* RuCo2Si6 in P-3m1: LDA density of states within about 0.2 eV of the Fermi level 0.336 states/eV per atom
* CaGeCO in P3m1: PBEsol density of states within about 0.2 eV of the Fermi level 0.939 states/eV per atom, mean Fermi velocity 1.703 10⁵ m/s
* TiWO5 in Amm2, +1.6% uniaxial strain along [010]: PBE density of states within about 0.2 eV of the Fermi level 0.074 states/eV per atom
* BiTaSe4 in P-6m2: LDA density of states within about 0.2 eV of the Fermi level 0.718 states/eV per atom
* Ag3In2Sn in P4/mmm, +2.25% uniaxial strain along [100]: r2SCAN density of states within about 0.2 eV of the Fermi level 0.351 states/eV per atom, uniaxial stress, positive in tension 0.949 GPa
* Nd₂NiO₄ in I4/mmm, at 6 GPa: PBE (remark: not the ground state; doubtful) density of states within about 0.2 eV of the Fermi level 0.510 states/eV per atom, spin polarisation near the Fermi level 48.49 %
* Mn₂FeCo in Immm, +0.8% biaxial strain in the (001) plane: PBEsol (remark: doubtful) density of states within about 0.2 eV of the Fermi level 1.351 states/eV per atom, mean Fermi velocity 2.296 10⁵ m/s, largest spin moment on one atom 2.127 μB, energy relative to the unstrained cell 1.682 meV/atom
* VHI in P6₃/mmc, at 6 GPa: LDA density of states within about 0.2 eV of the Fermi level 1.057 states/eV per atom, spin polarisation near the Fermi level 99.78 %, largest spin moment on one atom 2.494 μB
* MnNbAs₂ in P3̄m1, -2% biaxial strain in the (0001) plane: PW91 density of states within about 0.2 eV of the Fermi level 0.540 states/eV per atom, mean Fermi velocity 2.965 10⁵ m/s, spin polarisation near the Fermi level -17.92 %, largest spin moment on one atom 2.156 μB
* Pd₃CoSe₂Te₂ in P3m1: r2SCAN+rVV10 density of states within about 0.2 eV of the Fermi level 0.663 states/eV per atom
* MoP in P-6m2: WC density of states within about 0.2 eV of the Fermi level 0.389 states/eV per atom, mean Fermi velocity 6.232 10⁵ m/s
* B2 MnNi in Pm-3m: PBE+SOC density of states within about 0.2 eV of the Fermi level 0.739 states/eV per atom, mean Fermi velocity 2.942 10⁵ m/s, largest spin moment on one atom 3.394 μB